First-principles data

| Compound | Case | Theory | Remark | Result |
|---|---|---|---|---|
| atomic Pt adsorbed on Si-terminated PtSi(011) (axes b < a < c) | - | rev-vdW-DF2 | - | sum of net atomic Bader charges over the adsorbate -0.84 e; ΔΦ (after minus before adsorption) at one adsorbate per 1.58 nm² -0.03 eV; wavenumber of the stiffest harmonic adsorbate mode 137 1/cm |
| ZrCl4 on the hydroxylated (001) facet of monoclinic-phase HfO2 bearing 7.6 bridging OH nm⁻² | non-dissociative adsorption, θ = 0.95 nm⁻² | r2SCAN+rVV10 | - | adsorbate charge state from Bader charge analysis (net charge, electron gain negative) -0.11 e; adsorption-induced vacuum level shift 1.23 eV |
| MeNH2 adsorbed on bare NiAl(110) | coverage 1.08 per nm², intact | r2SCAN+rVV10 | - | adsorbate charge state from Bader charge analysis (net charge, electron gain negative) -0.06 e; work function change upon adsorption -1.14 eV |
| CH3CH2CH2CH2/MoSi2(10-11) (hexagonal phase, Si termination) | - | rev-vdW-DF2 | - | sum of net atomic Bader charges over the adsorbate -0.61 e; ΔΦ (after minus before adsorption) at one adsorbate per 1.07 nm² -0.46 eV; wavenumber of the stiffest harmonic adsorbate mode 3004 1/cm |
| Hf(OEt)4 adsorbed on hydroxylated monoclinic ZrO2(-111), with 4.5 bridging OH per nm² | non-dissociative adsorption, θ = 0.56 nm⁻² | r2SCAN+rVV10 | a bond of the surface opens | adsorbate charge state from Bader charge analysis (net charge, electron gain negative) -0.02 e; adsorption-induced vacuum level shift -0.30 eV |
| HfBr4 adsorbed on bare Cu2O(111) | coverage 0.81 per nm², intact | r2SCAN+rVV10 | partly dissociated, with a bond stretched by over 18%; the gap nearly closes, so it's sensitive to the cell and method; the surface is metastable, as it has a lower form; a bond of the surface opens | adsorbate charge state from Bader charge analysis (net charge, electron gain negative) 0.24 e; adsorption-induced vacuum level shift 0.93 eV |
| Ta(NH3)F2 adsorbed on the N termination of epsilon-TaN(10-11) | - | rev-vdW-DF2 | - | sum of net atomic Bader charges over the adsorbate 0.55 e; ΔΦ (after minus before adsorption) at one adsorbate per 1.12 nm² -0.25 eV; wavenumber of the stiffest harmonic adsorbate mode 3412 1/cm |
| SiH3 on θ = 0.25 ML O (hcp hollows, 2×2) on Ru(0001) | non-dissociative adsorption, θ = 0.99 nm⁻² | r2SCAN+rVV10 | at best metastable, as a reacted form is lower in r2SCAN+rVV10 | adsorbate charge state from Bader charge analysis (net charge, electron gain negative) 0.22 e; work function change upon adsorption -0.11 eV; adsorbate spin magnetic moment from Hirshfeld partitioning (absolute value) 0.00 μ_B |
| COS adsorbed at the hydroxylated (001) surface of anatase TiO2, with a terminal OH density of 4.7 nm⁻² | non-dissociative adsorption, θ = 0.78 nm⁻² | r2SCAN+rVV10 | the real surface's reconstruction is left out | adsorbate charge state from Bader charge analysis (net charge, electron gain negative) 0.01 e; adsorption-induced vacuum level shift -0.07 eV |
| MeCHO adsorbed on Si(100)-(2×1), with one H on each dimer atom | non-dissociative adsorption, θ = 0.85 nm⁻² | r2SCAN+rVV10 | at best metastable, as a reacted form is lower in r2SCAN+rVV10 | adsorbate charge state from Bader charge analysis (net charge, electron gain negative) -0.03 e; adsorption-induced vacuum level shift -0.71 eV |
| CH3CHCHC adsorbed on the Al/Ir-terminated IrAl(110) surface | - | rev-vdW-DF2 | - | sum of net atomic Bader charges over the adsorbate -0.95 e; ΔΦ (after minus before adsorption) at one adsorbate per 1.02 nm² -0.65 eV; wavenumber of the stiffest harmonic adsorbate mode 3012 1/cm |
| hexafluorobutadiene adsorbed on bare C54-TiSi2(001) | non-dissociative adsorption, θ = 0.64 nm⁻² | r2SCAN+rVV10 | the thin slab distorts; the surface is metastable, as it has a lower form; at best metastable, as a reacted form is lower in r2SCAN+rVV10 | adsorbate charge state from Bader charge analysis (net charge, electron gain negative) -1.68 e; work function change upon adsorption 0.15 eV |
| SiH4 on amorphous Si2N2O with 1.7 NH2/nm², 3.4 OH/nm² and 3.4 NH/nm² | non-dissociative adsorption, θ = 0.85 nm⁻² | r2SCAN+rVV10 | one small patch, and a learned potential made the glass; the surface is metastable, as it has a lower form | adsorbate charge state from Bader charge analysis (net charge, electron gain negative) 0.01 e; adsorption-induced vacuum level shift 0.03 eV |
| CC(O)CCO on Mo(321) | - | rev-vdW-DF2 | - | sum of net atomic Bader charges over the adsorbate -2.90 e; ΔΦ (after minus before adsorption) at one adsorbate per 1.11 nm² 0.31 eV; wavenumber of the stiffest harmonic adsorbate mode 1248 1/cm |
| substrate-free MoS2 monolayer with sulfur vacancies on 1/16 of its top-face S sites and adsorbed MoF6 | non-dissociative adsorption, θ = 0.72 nm⁻² | r2SCAN+rVV10 | the gap nearly closes, so it's sensitive to the cell and method | adsorbate charge state from Bader charge analysis (net charge, electron gain negative) -0.16 e; adsorption-induced vacuum level shift 0.23 eV |
| SF6 adsorbed on TiN(111) terminated by a complete O layer on the sites of the next N layer | non-dissociative adsorption, θ = 1.08 nm⁻² | r2SCAN+rVV10 | an idealized termination; at best metastable, as a reacted form is lower in r2SCAN+rVV10 | adsorbate charge state from Bader charge analysis (net charge, electron gain negative) -0.01 e; work function change upon adsorption -0.04 eV |
| Ti(CH3) adsorbed on Al-terminated γ-TiAl(110) | - | rev-vdW-DF2 | - | sum of net atomic Bader charges over the adsorbate -0.02 e; ΔΦ (after minus before adsorption) at one adsorbate per 1.37 nm² -0.37 eV; wavenumber of the stiffest harmonic adsorbate mode 3007 1/cm |
| AlMe2Cl adsorbed on Si0.5Ge0.5(100), with OH on each dimer's Si and H on its Ge, on alternate sides of the row | non-dissociative adsorption, θ = 0.82 nm⁻² | r2SCAN+rVV10 | one random arrangement of the alloy | adsorbate charge state from Bader charge analysis (net charge, electron gain negative) 0.03 e; adsorption-induced vacuum level shift 0.58 eV |
| CH3C adsorbed on the (100) facet of RuAl with Al as the terminating layer | - | rev-vdW-DF2 | - | sum of net atomic Bader charges over the adsorbate -1.70 e; ΔΦ (after minus before adsorption) at one adsorbate per 1.07 nm² 0.17 eV; wavenumber of the stiffest harmonic adsorbate mode 2923 1/cm |
| InMe3 adsorbed on bare hexagonal La2O3(0001) | non-dissociative adsorption, θ = 0.83 nm⁻² | r2SCAN+rVV10 | - | adsorbate charge state from Bader charge analysis (net charge, electron gain negative) -0.10 e; adsorption-induced vacuum level shift 0.24 eV |
| BHN(C(CH3)(NCH3))(CH3) adsorbed on Ni(111) | - | rev-vdW-DF2 | - | sum of net atomic Bader charges over the adsorbate -0.05 e; ΔΦ (after minus before adsorption) at one adsorbate per 0.85 nm² -1.95 eV; wavenumber of the stiffest harmonic adsorbate mode 3070 1/cm |
| O2 on EtCp-precovered Rh(111) (1.9 EtCp/nm²) | lateral cell area: 1.57 nm² | rev-vdW-DF2 | - | sum of net atomic Bader charges over the adsorbate -0.85 e; adsorption-induced work function change 0.15 eV; wavenumber of the stiffest harmonic adsorbate mode 647 1/cm |
| Sn(tBu)(NMe2)3 adsorbed on hydroxylated α-Al2O3(0001), with 15.3 bridging OH per nm² | non-dissociative adsorption, θ = 0.73 nm⁻² | r2SCAN+rVV10 | - | adsorbate charge state from Bader charge analysis (net charge, electron gain negative) 0.05 e; adsorption-induced vacuum level shift -0.27 eV |
| WF6 adsorbed on fluorinated bixbyite Y2O3(111), with 3.1 bridging F per nm² | coverage 0.52 per nm², intact | r2SCAN+rVV10 | - | adsorbate charge state from Bader charge analysis (net charge, electron gain negative) -0.56 e; adsorption-induced vacuum level shift 0.58 eV |